Task: estimate the TM result for KMgAsO4 in #82.
Answer: formation energy -1.98 eV atom⁻¹

Task: estimate the vdW-DF3-opt1 result for Ni2PbGa2 in #194 (at the lattice parameters of Pt2PbGa2).
Answer: DOS near EF (about ±0.2 eV) 0.529 states/eV per atom

Task: estimate the TM result for CoCuAl2 in #139 (+1% [110] uniaxial strain).
Answer: computed E_gap 0.00 eV

Q: What does DFT-PBEsol give for lonsdaleite (C) in P63/mmc?
A: The wavenumber of the lowest-lying optical phonon at the Brillouin zone centre (negative if imaginary) is 523.1 cm^-1.

Q: What does DFT-PBEsol give for Hf3NiC in #63?
A: The incompressibility is 169 GPa.

Task: estimate the hybrid DFT (HSE06) result for MnIr3O8 in #166.
Answer: magnetic moment per atom 0.17 μB/atom

Q: What does BEEF-vdW give for Al2Zr2Se3S3 in Pm (on the lattice of Sc2Zr2Se3S3)?
A: The DOS near EF (about ±0.2 eV) is 0.390 states/eV per atom.

Task: estimate the MACE-MPA-0 (machine-learned potential) result for PbS2 in Pnma (remark: doubtful: it relaxed to a cell whose proportions differ from the given one's by over 8%).
Answer: atomic volume 26.8 Å³ per atom